Simulation summary

HSE predicts that the (010) surface of Nb2PS10 (P21212) (ending in S over 4 S, from the bulk band edges) has a CBM depth below vacuum of 4.08 eV.